Calculated properties

With PET-OMat-S (machine-learned potential), we obtain for Fe₅Co₆Pt₂Cu (space group P4mm) a volume of 12 Å³ per atom.
With LDA, we obtain for MgZnO₂ (space group P3m1) (ε_biax = +2% in the (0001) plane) (remark: doubtful) a hole mass (harmonic mean over directions) of 0.710 m_e.
Calculations on Sb₂AlAs₃ (space group P3m1) with PET-OMat-S (machine-learned potential) yield a formation energy of 0.0 eV per atom.
With GGA-PBE, we obtain for TiMoN2 (space group P-3m1) (on the lattice of ZrMoN2) a mean Fermi velocity of 3.193 10⁵ m/s.
Calculations on TiTaMo₄ (space group Amm2) (uniaxial [001] strain of +2.4%) with rVV10 yield a calculated band gap of 0.0 eV.
With PET-OMat-S (machine-learned potential), we obtain for rutile HfO₂ (ε_biax = +1.5% in the (001) plane) a lowest optical phonon at the zone centre (negative if imaginary) of 94.61 cm⁻¹.
Calculations on fluorite CaF₂ (under biaxial strain of -3% in the (001) plane, other dimensions fixed) with GGA-PBEsol yield a lowest optical phonon at the zone centre (negative if imaginary) of 295.2 cm⁻¹ and a mean electronic relative permittivity of 2.356. Experimentally, unstrained CaF2 (fluorite, Fm-3m) has an electronic permittivity of 2.06 (above 10^12 Hz).
With r²SCAN, we obtain for SiGe₅P₈ (space group Pm) (at p = 4 GPa) a longest distance from Si to its first shell of neighbours of 2.264 Å and a change in volume of -5.847 %.
Calculations on CaMg₂Bi₂ (space group P3̄m1) with SevenNet-l3i5 (machine-learned potential) (remark: without LO-TO splitting) yield a highest zone-center phonon of 191 cm⁻¹.
With PET-OMAD-S (machine-learned potential), we obtain for Hf₂RuNi (space group P4/mmm) (ε_biax = +2% in the (001) plane) an energy relative to the unstrained cell of 9.529 meV/atom and a mean in-plane stress, positive in tension of 4.543 GPa.
Calculations on MgCd3S4 (space group Amm2) with GGA-PBE yield a hole mass (harmonic mean over directions) of 0.420 m_e.
With GGA-PBEsol, we obtain for HfNb₂N₃ (space group C2/m) a density of states within about 0.4 eV of the Fermi level of 0.363 states/eV per atom.
With GGA-PBEsol, we obtain for Cu₃In₂AlO₆ (space group P3̄m1) (ε_biax = -1% in the (101̄0) plane) an energy relative to the unstrained cell of 2.531 meV/atom and a mean in-plane stress, positive in tension of -3.106 GPa.
With GGA-PBEsol, we obtain for GeSi₇ (space group P4̄3m) a density of 2.734 g/cm³, a mean distance to the nearest neighbour of 2.364 Å, a lattice constant a of 5.469 Å and a shortest distance from Si to another atom of 2.359 Å.
Calculations on In₂GaAlO₆ (space group P6̄m2) (ε_biax = -1% in the (0001) plane) with GGA-PBEsol yield a volume of 11 Å³ per atom.
With PET-OMat-S (machine-learned potential), we obtain for CoAl₃ (space group P6̄m2) a formation energy of -0.1 eV per atom. As measured, CoAl3 (phase not stated) has a formation enthalpy of -36.4 kcal/mol (298 K).